the gas-phase dissociative electron attachment e⁻ + PhCN → Ph + CN⁻ (parent molecule: benzonitrile) was studied in B2GP-PLYP-D3(BJ)//ωB97X-D3(BJ) (remark: not checked against measurements), where its thermodynamic energy threshold E_thr at 0 K equals 1.97 eV.
Within B2GP-PLYP-D3(BJ)//ωB97X-D3(BJ), e + Ta(GeH₃)Cl₄ → Cl + Ta(GeH₃)Cl₃+ + 2e (dissociative ionization, gas phase) (remark: not checked against measurements) is found to have a thermodynamic energy threshold E_thr at 0 K of 10.96 eV.
the gas-phase dissociative electron attachment e⁻ + Ru(allyl)2(CO) → Ru(allyl)(CO)⁻ + allyl was studied in PBE0-D3(BJ)//ωB97X-D3(BJ) (remark: not checked against measurements; a ground state's spin is unsure), where its thermodynamic energy threshold E_thr at 0 K equals 1.84 eV.
the formation of the Si(SiH₃)F₂⁺/F⁻ ion pair in electron collisions with free Si(SiH₃)F₃ molecules was studied in r²SCAN-D4//ωB97X-D3(BJ) (remark: not checked against measurements), where its thermodynamic energy threshold E_thr at 0 K equals 11.02 eV.
the gas-phase dissociative ionization e⁻ + HfCl3(NEt2) → HfCl3⁺ + NEt2 + 2 e⁻ was studied in B2GP-PLYP-D3(BJ)//ωB97X-D3(BJ) (remark: not checked against measurements), where its thermodynamic energy threshold E_thr at 0 K equals 12.13 eV.
the gas-phase DEA reaction AlHI₂ + e⁻ → AlI₂ + H⁻ was studied in CCSD(T)//ωB97X-D3(BJ) (remark: not checked against measurements), where its thermodynamic energy threshold E_thr at 0 K equals 2.69 eV.
Within r²SCAN-D4//ωB97X-D3(BJ), the gas-phase dissociative electron attachment e⁻ + ZnCl(NSi2H6) → Zn(NSi2H6)⁻ + Cl (remark: not checked against measurements) is found to have a thermodynamic energy threshold E_thr at 0 K of 2.43 eV.
Within CCSD(T)//ωB97X-D3(BJ), the gas-phase dissociative electron attachment e⁻ + NbOCl2 → NbCl2 + O⁻ (remark: not checked against measurements; some of this molecule's thresholds have a large triples correction) is found to have a thermodynamic energy threshold E_thr at 0 K of 6.06 eV.
Within B2GP-PLYP-D3(BJ)//ωB97X-D3(BJ), the gas-phase dissociative ionization e⁻ + Ru(CO)4(thf) → Ru(CO)4 + THF⁺ + 2 e⁻ (thf: tetrahydrofuran) (remark: not checked against measurements) is found to have a thermodynamic energy threshold E_thr at 0 K of 10.03 eV.
Within B2GP-PLYP-D3(BJ)//ωB97X-D3(BJ), the gas-phase dissociative ionization e⁻ + InMe2I → InMeI⁺ + CH3 + 2 e⁻ (remark: not checked against measurements) is found to have a thermodynamic energy threshold E_thr at 0 K of 9.15 eV.
Within B2GP-PLYP-D3(BJ)//ωB97X-D3(BJ), the MnO₂⁻ + O dissociation channel of electron attachment to an isolated MnO₃ molecule (remark: not checked against measurements; the double hybrid and the other functionals disagree) is found to have a thermodynamic energy threshold E_thr at 0 K of 3.96 eV.
Within CCSD(T)//ωB97X-D3(BJ), the gas-phase dissociative ionization e⁻ + GeH(OH)3 → Ge(OH)3 + H⁺ + 2 e⁻ (remark: not checked against measurements) is found to have a thermodynamic energy threshold E_thr at 0 K of 17.20 eV.
the formation of the SbOF⁺/F⁻ ion pair in electron collisions with free SbOF₂ molecules was studied in PBE0-D3(BJ)//ωB97X-D3(BJ) (remark: not checked against measurements), where its thermodynamic energy threshold E_thr at 0 K equals 10.05 eV.
the SbClBr⁻ + Br dissociation channel of electron attachment to an isolated SbClBr₂ molecule was studied in ωB97M-V//ωB97X-D3(BJ) (remark: not checked against measurements; a ground state's spin is unsure), where its thermodynamic energy threshold E_thr at 0 K equals 0.78 eV.
Within PBE0-D3(BJ)//ωB97X-D3(BJ), the gas-phase dissociative electron attachment e⁻ + HfCl3(NEt2) → HfCl2(NEt2) + Cl⁻ (remark: not checked against measurements) is found to have a thermodynamic energy threshold E_thr at 0 K of 1.75 eV.
Within r²SCAN-D4//ωB97X-D3(BJ), the gas-phase dissociative electron attachment e⁻ + Ru(MeCp)(dmpd) → Ru(dmpd)⁻ + MeCp (dmpd: 2,4-dimethylpentadienyl) (remark: not checked against measurements) is found to have a thermodynamic energy threshold E_thr at 0 K of 4.45 eV.